## enargite-type Cu3PS4, Bi_P defect, 1-in-4 replacement
LDA results
calculated largest Eg near the Fermi energy: 0.880 eV
calculated ε(lowest unoccupied) − ε(highest occupied): 0.000 eV

## La2YNi (P4mm)
HSE06 results
DOS within ~0.2 eV of EF: 0.926 states/eV per atom
average Fermi velocity: 4.032 10⁵ m/s

## Pd2CuAl (I4/mmm), (100) face, film 12.0 angstroms in thickness
HSE06 results
calculated band gap: 0.0 eV

## Ba3CaLa2N4 (Pm)
rev-vdW-DF2 results
formation energy per atom: -1.0 eV atom⁻¹